DFT results

| Compound | Symmetry | System | Method | Remark | Result |
|---|---|---|---|---|---|
| monoclinic Na3InSnVO6 | C2 | - | r²SCAN+U | - | calculated density 5.24 g/cc; decomposition energy (negative if stable) 51 meV/atom |
| triclinic Hf6O12(O2) | P-1 | - | r²SCAN+rVV10 | - | enthalpy of formation -3.42 eV atom⁻¹ |
| orthorhombic RhSbSe | Pmn21 | no spin | r²SCAN+rVV10 | - | V/N 20.6 A^3/atom |
| tetragonal Mn4NiIr | P4/mmm | - | r²SCAN | - | net magnetic moment μ 0.00 μ_B/atom |
| tetragonal Sr2Al2TiO7 | P-421m | - | r²SCAN | - | incompressibility 96 GPa |
| NiGe2O5 | P-1 | - | r²SCAN+U | - | maximum magnetic moment on an individual atom 1.69 μ_B; magnetisation μ_0M 0.00 T; energy of the lowest non-ferromagnetic order relative to the ferromagnetic state -11 meV per magnetic atom |
| tetragonal FePdAs | P4/nmm | j: 0.4, double counting: fixed, bands: r2scan, kelvin: 600 | r²SCAN+DMFT at 600 K with J = 0.4 eV and a fixed double counting | - | relative DMFT spectral weight of the magnetic ions at the poorer gap edge (taken as 0 for no gap or a gap set by a wide band) 0.00 % |
| monoclinic SbS2 | P21 | - | HSE | - | calculated energy gap 1.71 eV |
| tetragonal TaMo4C | I4/mmm | - | r²SCAN | - | calculated energy gap 0.00 eV |
| rhombohedral Sc2Fe9Ga4Si2 | R-3m | - | r²SCAN | - | calculated density 6.74 g/cc; decomposition energy (negative if stable) 9 meV/atom; atomization energy per atom 4.49 eV atom⁻¹; density of states at the Fermi energy 0.35 per eV per atom |
| rhombohedral HgInSe | R-3m | - | r²SCAN+rVV10 | - | net magnetic moment μ 0.00 μ_B/atom |
| orthorhombic Co4NiB | Cmcm | - | r²SCAN | the magnetic order is undecided | net magnetic moment μ 1.28 μ_B/atom |
| orthorhombic CrTh2N3 | Immm | - | GGA-PBEsol | - | V/N 14.1 A^3/atom |
| (104) tetragonal V4MnFe3 surface | P4/mmm | - | r²SCAN | - | E_surf 2.61 J m⁻² |
| monoclinic FeRhO2(SO4) | C2 | - | r²SCAN+U+rVV10 | - | calculated minimum direct band gap 0.44 eV |
| monoclinic NiMnSc2O6 | P21/c | - | r²SCAN+U | - | enthalpy of formation -2.78 eV atom⁻¹ |
| hexagonal manganese metagermanate | P63/mmc | - | HSE | - | calculated minimum direct band gap 1.56 eV |
| tetragonal LiCuMnGeO4 | I-4 | start: HSE06 | spin-polarised G0W0@HSE06 (with r²SCAN+U's spin-orbit coupling added) | - | HSE06+G0W0 band gap with spin-orbit coupling 2.17 eV; conduction band edge spin splitting (HSE06+G0W0 with SOC) 0.00 eV; E(lowest empty d) − E_CBM (G₀W₀/HSE06 + SOC) 3.40 eV |
| orthorhombic FePd2Ge3 | Pnma | - | r²SCAN | - | incompressibility 130 GPa |
| hexagonal Fe3Zn3As4 | P-6m2 | - | r²SCAN+rVV10 | - | maximum magnetic moment on an individual atom 3.02 μ_B; absolute DOS spin polarization at E_F 29 % |
| (110) orthorhombic Hg2CdTe2S surface | Cmc21 | - | r²SCAN+rVV10 | - | E_surf 0.28 J m⁻² |
| orthorhombic PtGeS3 | Pnma | - | HSE | - | calculated minimum direct band gap 0.93 eV; calculated band-gap energy (incl. SOC) 0.64 eV |
| tetragonal ThBe2C2 | I4/mcm | - | r²SCAN | - | calculated energy gap 0.00 eV |
| Mg4HfPd15 | P4/mmm | - | r²SCAN | - | V/N 15.3 A^3/atom |
| normal spinel magnesium orthotitanate | Fd-3m | no spin | r²SCAN | - | V/N 10.5 A^3/atom |
| tetragonal MnFeRu2Al2 | P4/mmm | - | r²SCAN | - | maximum magnetic moment on an individual atom 3.55 μ_B; magnetisation μ_0M 0.00 T; absolute DOS spin polarization at E_F 0.00 %; energy of the lowest non-ferromagnetic order relative to the ferromagnetic state -88 meV per magnetic atom |
| (01-12) trigonal CaMg8Tc(CN2)10 surface | P-3m1 | - | r²SCAN | - | E_surf 0.75 J m⁻² |
| La2VTe5 | P1 | - | r²SCAN+rVV10 | - | calculated density 6.69 g/cc; decomposition energy (negative if stable) 30 meV/atom; atomization energy per atom 4.60 eV atom⁻¹; density of states at the Fermi energy 0.17 per eV per atom |
| (110) monoclinic Zn3Fe2SiS8 surface | Pc | - | r²SCAN | - | E_surf 0.50 J m⁻² |
| trigonal Fe2WO6 | P-31m | - | r²SCAN | - | enthalpy of formation -1.89 eV atom⁻¹ |
| scheelite-type calcium selenate | - | - | HSE | - | calculated minimum direct band gap 5.83 eV; calculated band-gap energy (incl. SOC) 5.78 eV |
| hexagonal Zr2FeN | P63/mmc | - | r²SCAN | - | incompressibility 138 GPa |